compound; symmetry; method; remark; alloy formation enthalpy from the P4/nmm parent compounds CsLiBr₂ and CsLiCl₂ [meV per atom]
Cs₂Li₂BrCl₃; P-4m2, tetragonal; PET-OMat-S (machine-learned potential); doubtful: the cell and its end members may not have kept one structure; 8.032